Compound, System, Method, Shortest Ru-W distance [Å], Bader charge of the Ru solute [e], "Expansion normal to the boundary, relative to the clean one [Å]"
Ru at the Σ3 (112)[1-10] symmetric tilt grain boundary (coherent twin) in bcc W, "substituting for W, 2.71 solute atoms per nm²", r²SCAN, 2.68, -0.74, -0.04